Compound; System; Method; Result
transition state of the gas-phase protolysis Ir(hfac)(CO)2 + N2H4 → Ir(NH2NH)(CO)2 + Hhfac; "singlet path, step 2 of 2; Hhfac: hexafluoroacetylacetone (enol), hfac: hexafluoroacetylacetonate"; ωB97X-D3(BJ); "H-O distance (bond that the reaction forms) 1.16 Å; H-O Mayer bond order (bond that the reaction forms) 0.61"
the transition state of the gas-phase reaction MoCp2 + Si(OH)(OSiH3)3 → MoH(OSi(OSiH3)3)Cp2; "triplet path; second reactant: a molecular model of a lone silanol; surface modeled: silica"; ωB97X-D3(BJ); "H-O distance (breaking bond) 1.61 Å; H-O Mayer bond order (breaking bond) 0.11; Mo-H distance (forming bond) 1.69 Å; Mo-H Mayer bond order (forming bond) 0.69; Mo-O distance (forming bond) 2.85 Å; Mo-O Mayer bond order (forming bond) 0.17"
gas-phase reaction Hf(MeCp)2(CH3)2 + Si(OH)(CH3)(OSiH3)2 → Hf(OSi(CH3)(OSiH3)2)(MeCp)2(CH3) + CH4; "second reactant: a molecular model of a silanol beside a methyl; surface modeled: a low-k organosilicate"; ωB97X-D3(BJ); "H-O distance (reacting bond in the second reactant) 0.96 Å; H-O Mayer bond order (reacting bond in the second reactant) 0.93"